According to DFT-HSE06, zirconium tritelluride (P21/m) has a calculated E_gap of 0.00 eV. In the lab, it shows a band gap of 0 eV (monoclinic, a metal, no gap). At the DD-RSH-CAM level, barium sulphide (P63mc) shows a calculated E_gap of 4.38 eV. Experiment gives BaS (Fm-3m) a band gap of 3.78 eV. At the DFT (LDA) level, antimony oxybromide (P4/nmm) shows a calculated E_gap of 1.55 eV. At the DFT-HSE06 level, Cs3RbIr2Cl2Br10 (Pmm2) (at 8 GPa) (remark: doubtful: the run may have ended in a false, metastable or unconverged electronic or spin state) shows a calculated E_gap of 0.00 eV. At the HSE06+D3(BJ) level, C20H17N3O3 (P1) (1 GPa) shows a calculated E_gap of 4.03 eV. According to optB86b-vdW, La2FeGaC (P4/mmm) (on the lattice of Sc2FeGaC) has a calculated E_gap of 0.00 eV. At the PBEsol+DMFT level, BMnO3 (R-3c) shows a calculated E_gap of 0.47 eV. At the DFT-HSE06 level, CaCoPtSi2 (calcium cobalt platinum silicide) (I-4m2) shows a calculated E_gap of 0.00 eV. According to PBEsol+DMFT, PSe2V2 (R-3m) (fixed Ti2PSe2 cell) has a calculated E_gap of 0.00 eV. At the PBE0 level, Bi2Ge2Te5 (P1) (ordered, space group P1, 44% unlike pairs) shows a calculated E_gap of 1.40 eV. According to DFT-HSE06, Ca3PbH2 (Cmcm) has a calculated E_gap of 0.51 eV. According to LAK, Zr3Co2Cu3 (P-62m) has a calculated E_gap of 0.00 eV. According to DFT-HSE06, Ag7Zr6F31 (silver zirconium fluoride) (R-3) (+1% strain applied along the [11-20] axis) has a calculated E_gap of 4.90 eV. According to r2SCAN+SOC, Ti2V4Pd3 (Fmm2) has a calculated E_gap of 0.00 eV. At the DFT-r2SCAN level, PtCo2Ge4 (R-3m) shows a calculated E_gap of 0.00 eV. At the HSE06+D3 level, Al2Se4Te (C2/m) shows a calculated E_gap of 2.09 eV. At the B3PW91 level, carbon ditelluride (P42/mnm) (0.5 GPa) shows a calculated E_gap of 1.80 eV. According to HSEsol, CaTiPb2O6 (calcium titanium lead oxide) (P4mm) (fixed BaTiPb2O6 cell) has a calculated E_gap of 1.27 eV. At the BEEF-vdW level, AsB6P5 (Cm) shows a calculated E_gap of 1.29 eV. According to HSE06+D3, Si2S3Se (P-1) (P-1 order with 50% unlike pairs) has a calculated E_gap of 3.67 eV. At the mBEEF level, Rb2AgCuTe2 (rubidium silver copper telluride) (P-6m2) shows a calculated E_gap of 0.66 eV. According to DFT-r2SCAN, Sb2STe2 (Cm) (at 3 GPa) has a calculated E_gap of 0.36 eV. According to B3PW91, Al2Ga2NP3 (P3m1) (+3% strain applied along the [0001] axis) has a calculated E_gap of 1.10 eV. According to PBEsol+DMFT, V4N (vanadium nitride) (Pm-3m) (+1% isotropic strain within the (110) plane) has a calculated E_gap of 0.00 eV.